Computed values

vdW-DF run on LiScTi2O6 (Pmc21) (remark: doubtful: it includes the strain energy of another functional's geometry) finished: heat of formation = -3.37 eV per atom
WC run on Na2RbCs3As2 (#156) (remark: doubtful: it includes the strain energy of another functional's geometry) finished: heat of formation = -0.48 eV per atom